Calculated properties

* In2O3 (amorphous), O atom (bonded to 3 In; 3.96 Å from the defect) at an O vacancy holding one H (charge +1; as H on metal; the missing O was bonded to 3 In; nearest metals In at 1.6 Å, In at 2.2 Å, In at 2.4 Å, In at 3.1 Å and In at 3.8 Å): LAK on r2SCAN geometries (remark: such values missed their lab check; a learned potential made the glass; includes a lasting rearrangement of the glass) ¹⁷O C_Q 3.12 MHz
* low-density amorphous InGaZnO4 (5.53 g/cm³) with one O atom replaced by Cl, charge +1, as a chloride ion, with Cl bonded to Zn at 2.37 Å, In at 2.70 Å, In at 2.99 Å: r²SCAN (remark: a learned potential made the glass) highest harmonic vibrational frequency of the defect atoms (host fixed) 245 cm^-1, Bader effective charge of that Cl -0.67 e